First-principles data

| Compound | Symmetry | Theory | Result |
|---|---|---|---|
| Ba-Ag-Zn compound Ba3Ag4Zn2 | C2/m, monoclinic | r2SCAN | plasma frequency ω_p 3.67 eV; root mean square (RMS) electron velocity on the Fermi surface 4.69 ×10⁵ m/s; figure of merit ρ_0λ 19.0 ×10⁻¹⁶ Ω m²; ħω_p,min 3.14 eV; largest principal plasma frequency 4.00 eV; ρλ along the most favorable axis 16.9 ×10⁻¹⁶ Ω m² |
| barium bismuth aluminum telluride Ba2BiAlTe5 | Cmc21, orthorhombic | r2SCAN+rVV10 | shear modulus 15.4 GPa; modulus of elasticity in tension 39.9 GPa; Poisson coefficient 0.30; calculated density 5.89 g cm⁻³; incompressibility K 32.3 GPa; universal elastic anisotropy (A_U) 1.6 |